Task: estimate the B1WC result for C8H7ClO2Ru in P-1, No. 2.
Answer: computed band gap 3.9 eV